We ran DFT-HSE06 on an O interstitial neighboring a Cl-for-O substitution in monoclinic zirconium oxide (space group P2_1/c) (charge -2, spin 1/2, on the O site with 3 Zr at a mean 2.09 Å, about C1 symmetry, nucleus: Zr with 7 O at 2.05 to 2.21 Å, 3.38 Å from the atom with the most spin) (remark: hardly checked against measurements for such a metal; the orbital term is left out, and may be large; the isotropic part lacks core polarization) and found that its ⁹¹Zr anisotropic hyperfine coupling constant b (A∥ = a + 2b) is 0.62 MHz.

When La on Hf's site next to a vacancy of O in HfZrO4 (space group Pc) (polar orthorhombic phase, Hf and Zr in alternate (001) planes, charge -2, spin 1/2, on the O site with 2 Hf and 1 Zr at a mean 2.11 Å, about C1 symmetry, nucleus: Zr with 7 O at 2.00 to 2.29 Å, with the most spin) is calculated with DFT-HSE06 (remark: hardly checked against measurements for such a metal; the orbital term is left out, and may be large; the isotropic part lacks core polarization), the ⁹¹Zr anisotropic hyperfine coupling constant b (A∥ = a + 2b) is -10.5 MHz.